Crystal, System, Theory, Remark, Result
gaseous Ga(NHMe)3, name: tris(methylamido)gallium, B2GP-PLYP-D3(BJ)//ωB97X-D3(BJ), not checked against measurements, IE_ad 7.86 eV
gaseous BCl2(NSi2H6), name: dichloro(disilylamino)borane, PBE0-D3(BJ)//ωB97X-D3(BJ), not checked against measurements, IE_ad 9.54 eV
gaseous CHCl=CHCl, "name: (Z)-1,2-dichloroethylene", B2GP-PLYP-D3(BJ)//ωB97X-D3(BJ), the ion is twisted about the double bond, IE_ad 9.41 eV
gaseous TaCl2(OiPr), name: dichloro(isopropoxo)tantalum, ωB97M-V//ωB97X-D3(BJ), not checked against measurements; spin-contaminated, IE_ad 6.81 eV
gaseous Ru(CO)(CNMe), name: carbonyl(methyl isocyanide)ruthenium, ωB97M-V//ωB97X-D3(BJ), "not checked against measurements; unsure, as CCSD(T) disagrees; a ground state's spin is unsure", IE_ad 6.08 eV
gaseous CH3CHC(O)OH, -, ωB97M-V//ωB97X-D3(BJ), not checked against measurements, IE_ad 8.45 eV
gaseous Zn(dmp), name: (3-dimethylaminopropyl)zinc, ωB97M-V//ωB97X-D3(BJ), not checked against measurements, IE_ad 5.63 eV
gaseous RuH2Cl, name: chlorodihydridoruthenium, CCSD(T)//ωB97X-D3(BJ), "not checked against measurements; a species has a lower, rearranged form; a ground state's spin is unsure", adiabatic ionization energy (AIE) including structural rearrangement of the cation 8.19 eV
gaseous Co(CO)2(NO), name: dicarbonyl(nitrosyl)cobalt, CCSD(T)//ωB97X-D3(BJ), not checked against measurements, IE_ad 7.68 eV; vertical electron affinity (VEA) 1.32 eV; AEA 1.84 eV; vertical detachment energy of the anion 2.33 eV
gaseous SiF2Br, name: bromodifluorosilyl radical, PBE0-D3(BJ)//ωB97X-D3(BJ), -, IE_ad 8.50 eV
gaseous Cu(acac)(OH2), name: (acetylacetonato)(aqua)copper, ωB97M-V//ωB97X-D3(BJ), not checked against measurements; the double hybrid and the other functionals disagree; a structure keeps a stray imaginary mode, IE_ad 6.74 eV
gaseous SiH, name: silylidyne radical, B2GP-PLYP-D3(BJ)//ωB97X-D3(BJ), -, IE_ad 7.87 eV; AEA 1.14 eV
gaseous SiF2ClI, name: chlorodifluoroiodosilane, r2SCAN-D4//ωB97X-D3(BJ), -, IE_ad 10.02 eV
gaseous NiCl(NH2), name: amidochloronickel, ωB97M-V//ωB97X-D3(BJ), not checked against measurements; a ground state's spin is unsure; spin-contaminated, IE_ad 9.50 eV
gaseous MnCl(CO)5, name: pentacarbonylchloromanganese, PBE0-D3(BJ)//ωB97X-D3(BJ), not checked against measurements; the double hybrid and the other functionals disagree; a ground state's spin is unsure, IE_ad 8.52 eV
gaseous CF2NO, -, ωB97M-V//ωB97X-D3(BJ), not checked against measurements; a ground state's spin is unsure; DFT may falsely share the charge between the ion's pieces, adiabatic ionization energy (the cation is much stretched) 9.54 eV